{"formula": "trigonal Mg3Nb6O11(10-10) covered by hexagonal NiSb(10-11), coincidence cell 2", "xc": "r2SCAN+rVV10", "remark": "this method failed a lab check: work of separation", "W_sep [J/m²]": 1.52}
{"formula": "orthorhombic calcium hafnium oxide", "sg": "Pnma, No. 62", "xc": "r2SCAN", "net spin moment [Bohr magnetons per atom]": 0.00}
{"formula": "tetragonal ZrO2(100) grown on orthorhombic Gd3GaO6(110)", "xc": "r2SCAN+rVV10 with HSE06 band edges", "remark": "4f levels left out", "valence-band edge of ZrO2 above that of Gd3GaO6 [eV]": -0.397, "conduction-band edge of ZrO2 above that of Gd3GaO6 [eV]": -0.0307}
{"formula": "Pmmn Cu3Al(100) on I4/mcm AgAuF4(101)", "xc": "r2SCAN+rVV10", "remark": "this method failed a lab check: work of separation", "W_sep [J/m²]": 4.17}
{"formula": "Zr3N2", "sg": "R-3c, No. 167", "xc": "r2SCAN", "mean atomic volume [A^3/atom]": 14.5}
{"formula": "cubic Ir(111) covered by cubic YMg(111)", "xc": "r2SCAN+rVV10", "W_sep [J/m²]": 4.20, "shortest interatomic distance across the interface [Å]": 2.71, "work function difference (YMg minus Ir) [eV]": -2.82}
{"formula": "hexagonal WSe2(0001) covered by fcc Pt(111)", "xc": "r2SCAN+rVV10", "shortest interatomic distance across the interface [Å]": 2.61, "interfacial dipole [eV]": 1.17}
{"formula": "tetragonal MgF2(110) grown on olivine-type Ca2GeO4(101), coincidence cell 2", "xc": "r2SCAN+rVV10 with HSE06 band edges", "valence-band edge of MgF2 above that of Ca2GeO4 [eV]": -4.06, "conduction-band edge of MgF2 above that of Ca2GeO4 [eV]": 0.120}
{"formula": "monoclinic Ga4GeO8(001) covered by trigonal Ho2O2Se(01-11)", "xc": "r2SCAN+rVV10", "W_sep [J/m²]": 1.17, "shortest interatomic distance across the interface [Å]": 1.86, "interfacial dipole [eV]": -0.552}
{"formula": "trigonal MgBr2(0001) covered by fluorite-type PrH2(111), coincidence cell 2", "xc": "r2SCAN+rVV10", "shortest interatomic distance across the interface [Å]": 2.93, "interfacial dipole [eV]": 0.452}
{"formula": "4H-SiC–a-Hf0.9Mg0.1O1.9 interface", "xc": "r2SCAN with hybrid band edges", "remark": "a learned potential made the glass; this method failed a lab check: barrier for electrons", "conduction band offset (barrier for electrons) [eV]": 0.747}
{"formula": "monoclinic Ni3Sn4(100)/orthorhombic BaH2(001) stack, coincidence cell 4", "xc": "r2SCAN+rVV10 with HSE06 band edges", "remark": "this method failed a lab check: a barrier's change between two metals on one substrate", "n-type Schottky barrier height [eV]": 1.43, "p-type Schottky barrier height [eV]": 2.45}
{"formula": "hexagonal WS2(0001) covered by hexagonal Zr(0001), coincidence cell 2", "xc": "r2SCAN+rVV10", "remark": "this method failed a lab check: work of separation", "W_sep [J/m²]": 1.49}
{"formula": "Ru dissolved in Al at 650 K", "xc": "r2SCAN", "segregation energy at the most favorable site [eV]": -0.571, "lattice volume expansion per solute atom [Å³]": -7.59}
{"formula": "orthorhombic Si2CN4(100) covered by orthorhombic Pt3Ge2(100)", "xc": "r2SCAN+rVV10", "shortest interatomic distance across the interface [Å]": 2.09, "interfacial dipole [eV]": -0.430}
{"formula": "anti-Ruddlesden–Popper Ca4Bi2O(001) covered by fergusonite GdNbO4(110)", "xc": "r2SCAN+rVV10", "W_sep [J/m²]": 1.21, "shortest interatomic distance across the interface [Å]": 2.29, "interfacial dipole [eV]": -1.99}
{"formula": "P42/mnm TiO2(110) on P-4m2 CdZnTe2(100) [zincblende (110)]", "xc": "r2SCAN+rVV10", "W_sep [J/m²]": 0.619, "shortest interatomic distance across the interface [Å]": 2.35, "interfacial dipole [eV]": 0.0573}
{"formula": "monoclinic Al2O3(100) covered by fcc Pd(110)", "xc": "r2SCAN+rVV10", "remark": "this method failed a lab check: work of separation", "W_sep [J/m²]": 1.05}
{"formula": "Im-3m Ta(110) on Pnma GeSe(100), fit 2", "xc": "r2SCAN+rVV10", "shortest interatomic distance across the interface [Å]": 2.53, "interfacial dipole [eV]": 1.19}
{"formula": "Pnma LaLuO3(100) on R-3m NaTmS2(10-14)", "xc": "r2SCAN+rVV10 with HSE06 band edges", "remark": "4f levels left out", "valence-band edge of LaLuO3 above that of NaTmS2 [eV]": -1.40, "conduction-band edge of LaLuO3 above that of NaTmS2 [eV]": 1.99}
{"formula": "tetragonal ZrH2(101)/hexagonal CdSe(10-10) stack", "xc": "r2SCAN+rVV10 with HSE06 band edges", "remark": "this method failed a lab check: a barrier's change between two metals on one substrate", "n-type Schottky barrier height [eV]": -0.0139, "p-type Schottky barrier height [eV]": 1.47}
{"formula": "tetragonal TaP(001)/orthorhombic MgSiN2(100) stack", "xc": "r2SCAN+rVV10 with HSE06 band edges", "remark": "this method failed a lab check: a barrier's change between two metals on one substrate", "n-type Schottky barrier height [eV]": 2.70, "p-type Schottky barrier height [eV]": 2.89}
{"formula": "hexagonal CaIn2P2(10-10) covered by orthorhombic BaTiO3(010)", "xc": "r2SCAN+rVV10", "W_sep [J/m²]": 0.582, "shortest interatomic distance across the interface [Å]": 2.15, "interfacial dipole [eV]": -0.000767}
{"formula": "tetragonal AlGaAs2(112) [zincblende (110)] covered by marcasite-type NiSb2(110)", "xc": "r2SCAN+rVV10", "remark": "this method failed a lab check: work of separation", "W_sep [J/m²]": 0.998}
{"formula": "MgCuGa", "sg": "Amm2, No. 38", "xc": "r2SCAN", "E_form [eV atom⁻¹]": -0.18}
{"formula": "trigonal SrMg2As2(0001) covered by fcc Au(111)", "xc": "r2SCAN+rVV10", "shortest interatomic distance across the interface [Å]": 2.65, "interfacial dipole [eV]": 1.95}
{"formula": "Fd-3m Co3O4(100) on Pmc21 InGaN2(100) [wurtzite (11-20)]", "xc": "r2SCAN+rVV10 with HSE06 band edges", "valence-band edge of Co3O4 above that of InGaN2 [eV]": -0.363, "conduction-band edge of Co3O4 above that of InGaN2 [eV]": 1.24}
{"formula": "cubic MgS(100) covered by orthorhombic BaTiO3(100)", "xc": "r2SCAN+rVV10", "W_sep [J/m²]": 0.796, "shortest interatomic distance across the interface [Å]": 2.09, "interfacial dipole [eV]": -0.263}
{"formula": "monoclinic Ni3Sn4(001)/cubic ZnSe(100) stack", "xc": "r2SCAN+rVV10 with HSE06 band edges", "remark": "this method failed a lab check: a barrier's change between two metals on one substrate", "n-type Schottky barrier height [eV]": 1.10, "p-type Schottky barrier height [eV]": 1.24}
{"formula": "F-43m BAs(110) on F-43m GaSb(110)", "xc": "r2SCAN+rVV10", "W_sep [J/m²]": 1.22, "shortest interatomic distance across the interface [Å]": 2.17, "interfacial dipole [eV]": 0.838}
{"formula": "monolayer WSSe (Se side down)/Cd(10-10) interface", "xc": "r2SCAN+rVV10", "sheet-induced vacuum level shift [eV]": 0.676}
{"formula": "a-Al2O3 with a MoTa metal gate", "xc": "r2SCAN", "remark": "a learned potential made the glass", "Φm,vac (separated metal slab) [eV]": 4.00, "rigid work of separation [J/m²]": 2.68}